Calculated properties

the reaction (CH3)2NNH2* → CH3N(CH2)NH2* + H* on Ir(111) precovered with 7.8 CO per nm², 1.03 nm² cell by harmonic transition-state theory on r2SCAN+rVV10//rev-vdW-DF2 (remark: the same calculation in rev-vdW-DF2 missed its lab check on clean surfaces' barriers; the layer rearranges into a higher form than its reference, and a lower one may exist; any barrier to entering the layer is left out; may be too fast, as any rise to the separated fragments isn't counted) => common logarithm of the reaction probability per surface collision from the gas phase at 300 °C, layer blocking not included -1.7
bare Re(0001), ordered monolayer of the thiol C10H5F17S (R-SH → RS* + ½ H2, R = 1H,1H,2H,2H-perfluorodecyl), 2.54 molecules per nm², 1 per cell by optB88-vdW on rev-vdW-DF2 geometries (remark: not checked against measurements; noisy by about 0.05 eV) => work function Φ of the uncoated substrate 5.25 eV
otherwise clean Si(001)-2×1, reaction SiHCl2* → SiHCl* + Cl* (decomposition of an adsorbed fragment; the group's Cl moves to a surface Si atom that is bonded to its site, and its Si atom bonds to a surface Si atom that is bonded to its site) at neighbouring atoms of two dimers in one row (Si-SiHCl2 and Si-H), 2.36 nm² cell by rev-vdW-DF2//r2SCAN+rVV10 (remark: not checked against measurements; the reference surface isn't in its lowest form; the reference surface relaxed to a lower form) => reaction energy (negative = exothermic) 0.07 eV, reaction energy to the product at the most stable site found -0.70 eV
thermal ALD of NiAl on Al/Ni-terminated NiAl(110) from Ni(iPr-amd)2, then AlI3, then H2, doses: 10 Pa for 2 s then 100 Pa for 10 s then 100 Pa for 10 s, with 5 s purges, iPr-amd: N,N'-diisopropylacetamidinate by a mean-field microkinetic model on optB88-vdW//rev-vdW-DF2 (worse than guessing on published processes) (remark: this model missed its lab check; the precursor already loosens a ligand as it lands; the model has no sink for the precursor's carbon, so any that stays limits growth; self-limited growth, off the film's composition, with solid AlN favoured) => net Al deposition per ALD cycle at 300 °C 0.16 atoms/nm², net Ni deposition per ALD cycle at 300 °C 0.28 atoms/nm², net Al deposition per ALD cycle at 400 °C 1.2 atoms/nm², net Ni deposition per ALD cycle at 400 °C 1.9 atoms/nm²
amorphous In-Ga-O with In:Ga = 1:2, Ga atom (bonded to 4 O; 3.64 Å from the defect) at an O vacancy with two H 3.5 and 4.1 Å away (charge 0; as two H on metals; the missing O was bonded to 1 In and 2 Ga; the metals nearest to the vacant site are Ga at 2.0 Å, In at 2.0 Å, Ga at 2.3 Å, In at 3.0 Å and In at 3.5 Å) by LAK on r2SCAN geometries (remark: such values missed their lab check; a learned potential made the glass) => ⁷¹Ga NMR quadrupolar coupling parameter C_Q -19.6 MHz
hydroxylated monoclinic HfO2(-111) surface (2.3 terminal OH/nm², 2.3 bridging OH/nm²), surface O atom (bonded to H and Hf, and to Sn of the adsorbate; 0.1 Å above the adsorbate-free surface's top heavy atom) beside intact adsorbed Sn(NMe2)4, coverage 0.76 per nm² by r2SCAN+rVV10 (remark: at best metastable, as a reacted form is lower) => length of the O–H bond 0.96 angstrom, length of the O–Hf bond 2.11 angstrom, distance from surface O to the bonded Sn atom of the adsorbate 2.36 angstrom
amorphous Ga-Zn-O with Ga:Zn = 2:1, Zn atom (neighbours O at 1.93, 1.96, 2.00 and 2.02 Å; nearest metal Ga at 3.18 Å; 4.7 Å from the defect) at an O vacancy holding one H (charge 0; as H on metal; the missing O was bonded to 2 Ga and 1 Zn; nearest metals Zn at 1.7 Å, Ga at 2.1 Å, Ga at 2.5 Å, Ga at 3.0 Å and Ga at 3.2 Å) by r²SCAN (remark: a learned potential made the glass; it may ionize in a larger cell; this form is never the stable one in HSE06) => s-orbital spin population in the atom's PAW sphere 0.003 electrons, α minus β p-electron population in the atom's PAW sphere 0.001 electrons, spin-up minus spin-down d occupation in the atom's PAW sphere 0.001 electrons
TiSi2 (space group Cmcm), C49 structure, axes a < c < b, in shear on (010) along [001], other stresses relaxed by r²SCAN => strain energy at 1.4% shear strain 1.1 meV/atom, strain energy at 3.5% shear strain 7.0 meV/atom, strain energy at 7% shear strain 27.6 meV/atom, strain energy at 10.5% shear strain 60.5 meV/atom, strain energy at 14% shear strain 103.5 meV/atom, strain energy at 17.5% shear strain 152.1 meV/atom